Q: What does HSE06 give for the LaAuZn2 (001) surface in Cmcm (film 6.8 angstroms in thickness)?
A: The workfunction is 3.84 eV.

Task: estimate the r2SCAN-L result for Hf2ZrTiN4 in P4mm.
Answer: N(E) within ~0.4 eV of E_F 0.376 states/eV per atom

Q: What does PBEsol give for a (100) film of MgSnP (about 9 Å thick (on the ordered crystal's own axes))?
A: The workfunction is 3.63 eV.

Task: estimate the optB86b-vdW+SOC result for the UCuSb2 (100) surface in P4/nmm (film 8.6 angstroms in thickness).
Answer: workfunction 4.18 eV

Task: estimate the r2SCAN+rVV10 result for Sc substituting for Hg in tiemannite (HgSe) (1 in 16) (remark: doubtful).
Answer: substitution energy E_sub -2.92 eV

Task: estimate the r2SCAN+rVV10 result for a 2D form of Sn2HfSiO6 in R3 (4 layers thick).
Answer: calculated bandgap 2.19 eV

Q: What does PBEsol+DMFT give for CuCo2Ge2 in P2/c?
A: The largest screened d-shell local moment in the paramagnetic phase is 0.224 Bohr magnetons and the max. instantaneous d moment is 1.377 Bohr magnetons.

Q: What does r2SCAN+D3(BJ) give for the Zn_{Hf} defect (10-fold site) in Hf3Te2 in I4/mmm (sublattice concentration 1/15)?
A: The substitution energy E_sub is 1.18 eV.

Task: estimate the PBEsol result for the Zn_{Ge} defect in Co6SiGe2 in P-62m (sublattice concentration 1/6).
Answer: substitution energy E_sub 0.74 eV

Task: estimate the r2SCAN+D3(BJ) result for MoTaS2Se2 in P-6m2.
Answer: N(E) within ~0.4 eV of E_F 0.423 states/eV per atom

Task: estimate the HSE06 result for the Mn5Co6Si (001) surface in Immm (film 17.8 angstroms in thickness) (remark: doubtful: it includes the strain energy of another functional's geometry).
Answer: specific surface energy 1.92 J/m2

Q: What does r2SCAN give for the Ir_{Ni}[0] defect (4-fold site) in Y2IrNi3As4 in P-4m2 (30 atoms/cell)?
A: The average displacement of first-nearest-neighbor atoms away from the defect site is 0.110 angstrom and the maximum change in position of a host atom is 0.184 angstrom.

Task: estimate the HSE06 result for Ga2AlBAs4 in P-42m.
Answer: calculated largest spacing between adjacent energy levels near the Fermi level 1.184 eV and calculated HOMO-LUMO gap 1.184 eV

Q: What does PBEsol give for K2CdGeSe4 in I-42m?
A: The elastic tensor component C13 is 9.79 GPa, the elastic tensor component C33 is 71.81 GPa, the elastic tensor component C44 is 8.47 GPa, the Poisson's ratio ν_H in the Hill approximation is 0.279, the polycrystalline longitudinal elastic wave velocity v_l is 2.979 km/s and the polycrystalline transverse sound velocity is 1.650 km/s.

Task: estimate the PBEsol result for the Hf2C (11-20) surface in R-3m (film 4.9 angstroms in thickness).
Answer: workfunction 3.41 eV

Task: estimate the PBEsol result for Cs2U2HfTiTe10 in P2/m.
Answer: N(E) within ~0.4 eV of E_F 0.883 states/eV per atom, DOS spin polarization near E_F 65.93 %, maximum local spin moment 1.830 Bohr magnetons and mixing enthalpy with respect to Pmma CsUTiTe5 and Pmma CsUHfTe5 0.476 meV per atom